Calculated properties

At the DFT-PBEsol level, ScTaO4 (space group P-4m2) (at 4 GPa) shows a calculated E_g (direct) of 2.930 eV. According to GW (G₀W₀@PBE), InAlAsP (space group Pmm2) has a calculated bandgap energy of 1.74 eV. According to DFT-PBE, orthorhombic ZnSn3O4 (space group Amm2) (remark: doubtful: it includes the strain energy of another functional's geometry) has a formation enthalpy of -1.27 eV/atom. At the DFT (LDA) level, cubic MnS (space group Fm-3m) shows a net magnetic moment μ of 1.78 μB per atom.